DFT results

Cs2GeCl5I [I4mm] by r2SCAN+D3(BJ) -> calculated band gap 1.39 eV
ZnTa$_{4}$GeC$_{2}$ [P$\bar{6}$m2, hexagonal] by rSCAN -> D(E) averaged from about 0.2 eV below to about 0.2 eV above E$_{F}$ 0.391 states/eV per atom
TlCs$_{4}$Cl$_{5}$ [I4, tetragonal], -1.2% uniaxial strain parallel to [100] by r2SCAN -> strain-induced change in total energy 0.356 meV/atom, uniaxial stress σ (positive in tension) -0.229 GPa
RhBiF$_{6}$ [R$\bar{3}$, rhombohedral] by PBEsol -> calculated band gap 1.39 eV
Pt$_{2}$Ta [Cmcm, orthorhombic] by PBEsol -> ρ(300 K) 22.4 micro-ohm cm
PtIrMg$_{4}$Si$_{2}$ [P$\bar{6}$m2, hexagonal], using the Mg$_{4}$IrPtAl$_{2}$ cell parameters by r2SCAN -> D(E) averaged from about 0.2 eV below to about 0.2 eV above E$_{F}$ 0.149 states/eV per atom
GaTa$_{2}$Ge [R3m, rhombohedral] by AM05 -> calculated band gap 0.00 eV
ordered MgGeAs$_{1.5}$P$_{0.5}$ [C2, monoclinic] by MACE-MPA-0 (machine-learned potential) -> average volume per atom 24.7 Å³/atom
ZnAu$_{2}$Pt [P4mm, tetragonal], using the NiAu$_{2}$Zn cell parameters by r2SCAN -> average nearest-neighbor distance ⟨d$_{NN}$⟩ 2.622 Å, average nearest-neighbor distance at the 12-coordinate Pt site 2.746 Å
SnHf$_{2}$S$_{4}$Se$_{2}$ [P3m1, trigonal] by LDA (remark: doubtful: it includes the strain energy of another functional's geometry) -> formation energy -1.20 eV per atom
Rh$_{2}$Re [Cmcm, orthorhombic], pressurized to 7.5 GPa by r2SCAN -> maximum first-shell bond length around rhodium 2.743 Å, dilatation ΔV/V -2.111 %
Y2ZnAl [Amm2] by PBEsol -> lowest zone-centre optic mode frequency (negative when imaginary) 116.2 cm⁻¹
Ga$_{2}$InP$_{3}$ [I$\bar{4}$m2, tetragonal], -1.5% equibiaxial strain in (001) by r2SCAN -> unit-cell edge length a 3.892 Å, unit-cell parameter c 17.12 Å, volumetric mass density 4.447 g/cm3, average nearest-neighbor distance ⟨d$_{NN}$⟩ 2.388 Å, minimum distance from Ga to its nearest neighbors 2.361 Å, maximum first-shell bond length around gallium 2.369 Å
ordered Zn$_{0.5}$Cd$_{0.5}$S$_{0.25}$Te$_{0.75}$ [C2, monoclinic] by r2SCAN0 -> calculated E$_{g}$^dir 2.620 eV
AuPtBaGe$_{2}$ [I$\bar{4}$m2, tetragonal] by PET-OMAD-S (machine-learned potential) -> average volume per atom 21.5 Å³/atom
3R-silver aluminum oxide, pressurized to 6 GPa by PET-OMAD-S (machine-learned potential) -> G$_{Hill}$ 62.82 GPa, Young's modulus (Voigt–Reuss–Hill average) 170.1 GPa, C$_{11}$ 337.0 GPa, C$_{12}$ 100.4 GPa, C$_{13}$ 88.01 GPa, C$_{33}$ 550.6 GPa
TaCu$_{3}$S$_{3}$Te [R3m, rhombohedral], +1.12% shear deformation between [0001] and [1$\bar{1}$00] by GW (G0W0 from HSE06) -> calculated band gap 2.78 eV
Cd2SSe [P-4m2], +4.5% biaxial strain in the (110) plane by evGW@r2SCAN -> calculated band gap 1.57 eV
ordered Au$_{2}$Sn$_{0.5}$Si$_{0.5}$Bi$_{2}$ [Pm, monoclinic] by SG4 -> formation energy 0.02 eV per atom
CdRb$_{2}$F$_{2}$I$_{2}$ [I4/mmm, tetragonal], -1% equibiaxial strain in (001) by CAM-B3LYP -> calculated E$_{g}$^dir 6.430 eV
Ba$_{3}$GeS$_{3}$O$_{2}$ [Cmm2, orthorhombic] by MACE-MPA-0 (machine-learned potential) -> formation energy -1.92 eV per atom
Cd3ZnS2Te2 [P3m1], at 4.5 GPa by PBEsol -> lowest zone-centre optic mode frequency (negative when imaginary) 11.43 cm⁻¹
ordered TiPtGe$_{0.25}$Si$_{0.75}$ [I$\bar{4}$2m, tetragonal] by r2SCAN -> calculated E$_{g}$^dir 1.100 eV
CoLuC$_{2}$ [Amm2, orthorhombic] by r2SCAN+rVV10 -> average volume per atom 11.2 Å³/atom